Q: What does BEEF-vdW give for SrZnC2O6 [R-3] (+1.5% biaxial strain in the (10-10) plane)?
A: The atomic volume is 12.4 Å³/atom.

Q: What does DFT (PBEsol) give for Mn3HgSeTe3 [P3m1] (lattice parameters set to HgZn3SeTe3 values)?
A: The magnetic moment per atom is 1.80 μB per atom.

Q: What does DFT (r2SCAN) give for SrMg2P2 [I4/mmm]?
A: The conduction-band effective mass is 0.30 m₀.

Q: What does MACE-MPA-0 (machine-learned potential) give for AlZnZr2 [P4/mmm]?
A: The enthalpy of formation is -0.36 eV atom⁻¹.

Q: What does hybrid DFT (HSE06) give for MnMoV2 [F-43m]?
A: The atomic volume is 12.8 Å³/atom.

Q: What does hybrid DFT (HSE06) give for Mg2LaTaO6 [R-3]?
A: The lowest zone-centre optic mode frequency (negative when imaginary) is 77.92 cm-1.

Q: What does WC give for NiAs-type titanium monosulfide?
A: The mean density of states in a window of roughly ±0.4 eV centred on E_F is 0.630 states/eV per atom.

Q: What does DFT (r2SCAN) give for BiCs2YSeS3 [Pm]?
A: The mean Cs-site bond distance (CN = 6) is 3.517 Å.

Q: What does WC give for ZrMo4N4 [I4/m]?
A: The mean density of states in a window of roughly ±0.2 eV centred on E_F is 0.474 states/eV per atom.

Task: estimate the rVV10 result for ReNb2ZrS8 [P3m1] ((0001)-plane biaxial strain: -0.8%) (remark: doubtful: the cells may be in different spin or electronic states, so their differences needn't come from the stated change).
Answer: magnetic moment per atom 0.07 μB per atom

Task: estimate the DFT (PBEsol) result for SrHOI [P63mc] (-3% biaxial strain in the (0001) plane).
Answer: static dielectric constant 7.4

Q: What does MACE-MPA-0 (machine-learned potential) give for Y2ScInN4 [P4/mmm] (+1.5% biaxial strain in the (001) plane)?
A: The atomic volume is 13.9 Å³/atom.

Q: What does DFT (PBEsol) give for Au3La3SbP2H3 [R3]?
A: The lowest zone-centre optic mode frequency (negative when imaginary) is 54.94 cm-1.

Task: estimate the DFT (r2SCAN) result for Cd2Pb4S3Se3 [C2/m] (+2.25% axial strain in the [010] direction).
Answer: E_strained − E_unstrained 2.737 meV atom⁻¹ and axial stress under uniaxial loading (tensile positive) 1.498 GPa

Task: estimate the HISS result for InAg6 [C2/m].
Answer: atomic volume 18.2 Å³/atom

Task: estimate the GFN1-xTB (tight binding) result for Sn3SiGe4 [Amm2] (+1% biaxial strain in the (100) plane, other dimensions held).
Answer: E_strained − E_unstrained 2.377 meV atom⁻¹ and average in-plane stress (σ_xx + σ_yy)/2 (tensile > 0) 1.472 GPa